First-principles data

At the collision-limit rate theory on ωB97M-V//ωB97X-D3(BJ) level, ZrF₄ + Al(CH₃)₂Cl → ZrClF₃ + Al(CH₃)₂F (gas-phase ligand exchange) (remark: not checked against measurements; no saddle was found, and the real rate may be far lower; the pair may be trapped as a complex) shows a decadic logarithm of an upper limit on the reaction rate constant in cm³ per molecule per second at 100 °C in the high-pressure limit of -9.6, a decadic logarithm of an upper limit on the reaction rate constant in cm³ per molecule per second at 200 °C in the high-pressure limit of -9.6, a decadic logarithm of an upper limit on the reaction rate constant in cm³ per molecule per second at 300 °C in the high-pressure limit of -9.5 and a decadic logarithm of an upper limit on the reaction rate constant in cm³ per molecule per second at 400 °C in the high-pressure limit of -9.5.

According to r2SCAN, interstitial H in amorphous In-Ga oxide (In:Ga = 1:5) (mean over samples, Fermi level at the conduction band minimum, against ½H2) (remark: a learned potential made the glass; not checked against measurements) has a defect formation energy at the lowest-energy site, q = +1 of -0.81 eV and a formation energy E_f at the most favorable site for charge -1, with the -1 state restricted to the hydride of 0.60 eV.

At the transition-state theory on r2SCAN+rVV10 level, the reaction Mo(C6H6)2 → C12H11Mo* + H* (by C-H scission) at a full inhibitor layer of (dimethylamino)trimethylsilane (bound by SiMe3(NMe2) → SiC5H14N* + ½ H2; 2.0 per nm²), less one molecule per cell, on bare Mo(110) (1.54 nm² cell, gas at 10 Pa) (remark: not checked against measurements; a structure isn't fully relaxed; with estimated vibrations) shows a base-10 logarithm of the reactive sticking coefficient, 250 °C of 0.0.

According to rev-vdW-DF2//r2SCAN+rVV10, bis(2,4-dimethylpentadienyl)ruthenium adsorbed on bare Ru(0001) (1.01 nm² cell) (remark: this method missed its lab check on desorption; crowded by its periodic images; the adsorbed molecule has a nearly broken bond) has an E_ads of the molecule (negative = bound) of -3.01 eV.

According to r2SCAN, an O atom (bonded to 4 Zn; 3.66 Å from the defect) at interstitial H (charge +1; as a hydroxyl; nearest metals Zn at 2.3 Å, Zn at 2.4 Å, Zn at 2.5 Å, Zn at 2.6 Å and In at 2.7 Å) in amorphous In-Ga-Zn-O (In:Ga:Zn = 1:1:4) (remark: such values missed their lab check; a learned potential made the glass) has a ¹⁷O quadrupole coupling constant (C_Q) of 2.07 MHz and an electric field gradient asymmetry parameter of 0.38.

According to rev-vdW-DF2, a stack of α-In2Se3-type Ga2Se3 (fourfold side down), α-In2Se3-type Ga2Se3 (fourfold side down) and α-In2Se3-type Ga2Se3 (fourfold side up) (bottom to top) in AbBcA BaAcB AcBbA stacking (sites lettered from the bottom, anions in capitals) (remark: not checked against measurements) has a lattice const. (fixed to the 1L value) of 3.808 Å.

At the PBEsol level, CaO (halite structure) (stress-free, space group Fm-3m, pseudocubic axes a ≤ b ≤ c) (remark: the same calculation in r2SCAN+rVV10 missed its lab check) shows a soft-mode frequency along the a axis of 273 cm⁻¹, a soft-mode frequency (E ∥ b) of 273 cm⁻¹, a frequency of the c-polarised soft phonon of 273 cm⁻¹, a relative weight of the soft mode in the phonon part of the permittivity (E ∥ a) of 1, a soft-mode fraction of the ionic dielectric tensor component ε_ion,bb of 1 and a c-axis soft-mode contribution normalized to the c-axis ionic dielectric constant of 1.

At the r2SCAN level, an O atom (bonded to 2 In and 1 Ga; 3.53 Å from the defect) at an O vacancy holding two H (charge +2; as one H on metal and a hydroxyl; the missing O was bonded to 2 Ga and 1 Zn; nearest metals Ga at 1.8 Å, Ga at 1.9 Å, Zn at 2.1 Å, Ga at 2.5 Å and Ga at 3.7 Å) in amorphous In-Ga-Zn-O (In:Ga:Zn = 2:1:1) (remark: such values missed their lab check; a learned potential made the glass) shows a ¹⁷O quadrupole coupling constant (C_Q) of -2.93 MHz and an electric field gradient asymmetry parameter of 0.57.

According to r2SCAN, a single N₂ molecule in an interstitial position in amorphous 2:1 In-Ga oxide (charge 0, as an N2 molecule, with N bonded to In at 2.58 Å, and N bonded to no metal) (remark: a learned potential made the glass) has a r(N–N) of 1.095 Å, a maximum harmonic wavenumber ν̃_max of the defect atoms, host held fixed of 2373 cm⁻¹ and a ⟨q_Bader⟩ of those N atoms of -0.04 e.

At the r2SCAN-D4/SMD//B3LYP-D4 level, Hf–O bond cleavage in Hf(OH)₂F-OHf(OH)₃ (a cluster model of HfO₂) by H₃PO₄ in aqueous solution (3 further explicit waters, etchant at 1 mol/L, an alternative to the lowest path found, a path on which the metal first binds the new group) (remark: this method missed its lab check; the vibrations don't confirm a saddle; the metal has fewer neighbors than in many solids, so may react far more easily than its film; the metal may hold too few waters; ωB97M-V's barriers on metals are below measured ones; forms with a further bridge, which can be much lower, were left out) shows a Gibbs free energy of activation ΔG‡ at 25 °C for the greatest climb from the reactants or any previously reached minimum of 70.4 kJ/mol.

According to ωB97X-D3(BJ), gaseous Ru(CH3)Cp has an electric dipole moment of 1.45 D.

At the ωB97M-V/SMD//B3LYP-D4 level, the intermediate in the aqueous cleavage of the Si-O bond of Si(OH)2-O in the ring Si(OH)2O(Si(OH)2O)3 (a cluster model of SiO2) by H3PO4 (3 further explicit waters, etchant at 1 mol/L, associative path; at this point: adduct) shows a Wiberg bond index of the Si–O bond to the leaving group of 0.63, a net atomic charge of the silicon centre from intrinsic atomic orbitals of 1.87 e and an IAO partial charge of the leaving oxygen atom of -1.02 e.